Calculated properties

compound & space group & system & functional & volume per atom [Å^3/atom] \\
\hline
Cr$_4$ScC$_4$ & I4/m, No. 87 & - & r2SCAN & 10 \\
B$_3$N$_2$P & Fmm2, No. 42 & - & rev-vdW-DF2 & 11 \\
Au2CuSn4 & R-3m & - & r2SCAN & 23 \\
Ni$_2$PtRu$_6$ & P-3m1, No. 164 & P = 1.5 GPa & PET-OMat-S (machine-learned potential) & 13 \\
Cu$_4$MnS$_5$ & I-4, No. 82 & -2% (001) biaxial strain & PBEsol & 17 \\
GaHg$_2$AuS$_4$ & I-42m, No. 121 & - & LDA & 23 \\
Ga$_4$Se$_3$S & P6$_3$mc, No. 186 & P = 3 GPa & rev-vdW-DF2 & 22 \\
SrCuO2 & Cmcm & -3.6% uniaxial strain along [001] & PBEsol & 14 \\
Zn$_5$Cd$_3$S$_6$Te$_2$ & P3m1, No. 156 & +0.8% (0001) biaxial strain & PBEsol & 24 \\
Na2SrSe2 & P-3m1 & +2% biaxial strain in the (11-20) plane & PBEsol+D3(BJ) & 27 \\
Ca$_5$Se$_2$I$_6$ & C2/m, No. 12 & - & r2SCAN+rVV10 & 37 \\
D019 InTi$_3$ & - & - & PBEsol & 17 \\